[PBEsol+SOC] UB2 (uranium boride) in P6/mmm, (10-11)-oriented surface, film 11.0 angstroms in thickness: density of states N(E) averaged over approximately E_F ± 0.2 eV = 1.442 states/eV per atom